First-principles data

## MnHgKBr6 (space group P-31c, No. 163)
r2SCAN+U+rVV10 results
magnetization M: 0.4 Bohr magnetons per atom